Simulation summary

With r2SCAN+rVV10, we obtain for C10H8Cl2N8Zn [Cc] a b-axis hole mass m_h,b of 7.5 m_e, an effective hole mass 32° away from the [101] direction of 11 m_e and an effective hole mass 15° away from the [10−1] direction of 22 m_e.
With r2SCAN+rVV10, we obtain for YInSe3 [R3m, rhombohedral] an ab-plane hole mass of 0.67 m_e and a hole effective mass along the c axis of 5.1 m_e.